Computed values

- BiSbTe3 (P2/m), Ge on Te's site, an ordered alloy, on the 2n site with 1 Sb + 2 Bi neighbours at a mean 3.04 Å: r2SCAN+rVV10 Q_Bader(Ge), q = 0 -0.05 e, Q_Bader(Ge), q = -2 -0.16 e
- B1 lead monoselenide, Ge incorporated on the Se sublattice (Ge_Se): r2SCAN+rVV10 (remark: this charge state isn't settled) Q_Bader(Ge), q = +4 0.50 e, Q_Bader(Ge), q = -2 -0.85 e
- (111)A-oriented GaAs with a clean 2×2 surface, neutral Ge atom on Ga's site, 1.66 nm² supercell: r2SCAN+rVV10 Bader atomic charge of Ge in layer 1 0.35 e, Ge Bader charge, third atomic layer 0.46 e, Bader charge of the Ge atom in the fifth atomic layer 0.50 e
- cubic MgZn₃Se₄ (P4̄3m), Ge incorporated on the Mg sublattice (Ge_Mg), ordered alloy: DFT-r2SCAN Q_Bader(Ge), q = +2 1.05 e, Q_Bader(Ge), q = +1 0.84 e, Q_Bader(Ge), q = 0 0.73 e
- cubic Ga₇AlAs₈ (F4̄3m), Ge incorporated on the Al sublattice (Ge_Al), ordered alloy: DFT-r2SCAN Q_Bader(Ge), q = +1 0.54 e